First-principles data

Crystal	Space group	Case	Method	Density of states within about 0.4 eV of the Fermi level [states/eV per atom]
C15 TaV2	-	Nb_Ta defect, 1 out of 8	optB88-vdW	1.318
Co4InSn4Pb3	Amm2	-	optB88-vdW	0.756
Ti2ZnN MAX phase	-	-	DFT-LDA	0.569
A15 Cr3Si	-	-	HISS	0.444